{"compound": "amorphous phase of InGaZnO4 (3 K/ps quench)", "system": "O atom (bonded to 1 In, 1 Ga and 1 Zn at 1.82 to 2.08 Å), quenched structure 8, no defects", "method": "r2SCAN meta-GGA", "remark": "such values missed their lab check; a learned potential made the glass", "quadrupole coupling C_Q of ¹⁷O [MHz]": 5.58, "field-gradient asymmetry η": 0.06}